| Compound | Symmetry | System | Method | Calculated band gap [eV] |
|---|---|---|---|---|
| TiNbSe2Te2 | P3m1 | - | PBEsol+DMFT | 0.00 |
| NiOBr | Pmmn, #59 | - | rVV10 | 0.00 |
| RbBrCl₂ | R3̄m, #166 | +2% biaxial strain in the (0001) plane | r²SCAN | 2.62 |
| Ga₇AlTe₃Se₅ | P3m1, #156 | - | HSE06+D3(BJ) | 1.34 |